Calculated properties

We ran r²SCAN ΔSCF on r²SCAN+rVV10 geometries on a surface Ta atom (bonded to 5 N, and to F of the adsorbate; 0.6 Å below the adsorbate-free surface's top heavy atom; one of 4 alike) beside intact adsorbed MoF6 on clean cubic TaN(100) in a distorted geometry (surface coverage 0.65 nm⁻²) (remark: its lab check passed, but had no case like this; the thin slab distorts; the surface is metastable, as it has a lower form; the slab is probably too thin, so it may be 0.4 eV off; its calibration, in a metal, may not carry over; at best metastable, as a reacted form is lower) and found that its Ta 4f7/2 XPS peak position on a Fermi-referenced binding-energy scale calibrated with one measured line is 24.14 eV.